crystal & space group & method & remark & alloy formation enthalpy from the Cmc21 parent compounds CrGaSe$_{3}$ and CrGaS$_{3}$ [meV atom⁻¹] \\
\hline
Cr2 Ga2 S5 Se1 & Cm & optB88-vdW & doubtful: it includes the strain energy of another functional's geometry & 6.155 \\
Cr2Ga2Se3S3 & Cm & optB88-vdW & doubtful: it includes the strain energy of another functional's geometry & 11.92 \\